DFT results

Compound; Functional; Remark; Result
1L-SnS2 supported on V(110); r2SCAN+rVV10 with HSE06 band edges; "the sheet didn't stay whole; this method failed a lab check: a barrier's change between two contacts, against spectra"; "electron Schottky barrier 1.161 eV; hole Schottky barrier 1.302 eV"
phosphorene/HfS3 van der Waals heterostructure; r2SCAN+rVV10; -; "binding energy per unit area 17.40 meV/Å²; interfacial distance 3.455 Å; interface dipole potential step 0.096 eV"
Pmc21 AlGaN2(010) on Fm-3m ZrN(100); r2SCAN+rVV10; "an idealized interface; this method failed its lab check"; "static (relaxed-ion) inverse interfacial capacitance -1.5 m²/F; relaxed-ion interfacial contribution to the equivalent oxide thickness -0.5 Å"
film of CsCl-type PrCd(110) on cubic Bi2Sn2O7(110); r2SCAN+rVV10; -; "shortest nearest-neighbour distance across the interface 2.19 Å; interfacial dipole energy -0.69 eV"
interface of Si0.53125Ge0.46875 with Si0.125Ge0.875, (001) orientation, at the in-plane lattice constant of Si0.0625Ge0.9375; HSE06 with spin–orbit coupling; -; "conduction band offset E_c(Si0.125Ge0.875) − E_c(Si0.53125Ge0.46875) 0.375 eV; valence band offset E_v(Si0.53125Ge0.46875) − E_v(Si0.125Ge0.875) -0.231 eV; calculated E_g(Si0.53125Ge0.46875) 0.690 eV; calculated E_g(Si0.125Ge0.875) 0.834 eV"
Cu host with Ba solute at T = 650 K; r²SCAN; -; "GB segregation free energy -2.260 eV; segregation energy at the most favorable site -2.828 eV; excess volume per solute atom 25.429 Å^3"
AuSn/β-Ga2O3(-201); r²SCAN; -; specific interfacial energy 1.06 J m-2
a-Si0.8Pr0.2O1.9/GaN insulator-semiconductor interface; dielectric-dependent PBE0; "a learned potential made the glass; 4f levels left out"; calculated insulator bandgap E_g 8.071 eV